Task: estimate the DFT (r2SCAN) result for ZrSiO4 in P4/nbm.
Answer: formation energy from the elements -3.29 eV per atom
Experimentally, ZrSiO4 (phase not stated) has a formation enthalpy of -2033.4 kJ/mol (298 K).

Task: estimate the DFT (r2SCAN) result for Zr4AgCu in C2/m (+1.5% biaxial strain in the (010) plane).
Answer: d_max from Cu to its first coordination shell 3.313 angstrom and ε_zz (z normal to the (010) plane) -1.323 %